{"compound": "S-substituted AlAs (F-43m, As-site dopant fraction 6.25%, dopant concentration 1.4×10²¹ cm⁻³)", "system": "periodic dopants in charge state q = 0, undoped lattice parameters from r2SCAN", "method": "r2SCAN", "remark": "not checked against measurements", "change from spin-orbit coupling in the Fermi level's depth in the band (undoped host with as many electrons in rigid bands) [eV]": 0.000}
{"compound": "Ia-3 In2O3 with 4.8×10²⁰ Cl atoms/cm³ occupying 1.04% of the O positions", "system": "periodic dopants in charge state q = 0, undoped lattice parameters from r2SCAN", "method": "r2SCAN", "remark": "not checked against measurements", "change from spin-orbit coupling in the Fermi level's depth in the band (undoped host with as many electrons in rigid bands) [eV]": -0.001}
{"compound": "Cd-site-doped CdTe (F-43m) with 4.5×10²⁰ Al atoms per cm³ (3.12% of that sublattice)", "system": "ordered array of charge-neutral dopants, undoped lattice constants from r2SCAN+rVV10", "method": "r2SCAN", "remark": "not checked against measurements", "change from spin-orbit coupling in the Fermi level's depth in the band (undoped host with as many electrons in rigid bands) [eV]": 0.006}
{"compound": "P-site-doped AlP (F-43m) with 3.8×10²⁰ Se atoms per cm³ (1.56% of that sublattice)", "system": "periodic dopants in charge state q = 0, undoped lattice parameters from r2SCAN", "method": "r2SCAN", "remark": "not checked against measurements", "change from spin-orbit coupling in the Fermi level's depth in the band (undoped host with as many electrons in rigid bands) [eV]": 0.000}
{"compound": "2H-MoTe2 (P63/mmc) with Nb on 2% of the Mo sites (2.6×10²⁰ cm⁻³)", "system": "bulk layered crystal, periodic array of neutral dopants, at the undoped r2SCAN+rVV10 lattice", "method": "r2SCAN on r2SCAN+rVV10 geometries", "remark": "not checked against measurements", "change from spin-orbit coupling in the Fermi level's depth in the band (undoped host with as many holes in rigid bands) [eV]": -0.013}
{"compound": "2H-MoTe2 (space group P63/mmc) with I replacing 1% of the Te atoms (2.6×10²⁰ cm⁻³)", "system": "neutral impurities arranged periodically in the bulk layered host, at the pure host's r2SCAN+rVV10 lattice constants", "method": "r2SCAN on r2SCAN+rVV10 geometries", "remark": "not checked against measurements", "change from spin-orbit coupling in the Fermi level's depth in the band (undoped host with as many electrons in rigid bands) [eV]": -0.001}